First-principles data

- 2H delafossite YCuO2, -1.6% uniaxial strain along [0001]: PBEsol static dielectric constant 11.0
- Sr2La2O2S3 (space group C2/m, #12): r2SCAN static dielectric constant 12.3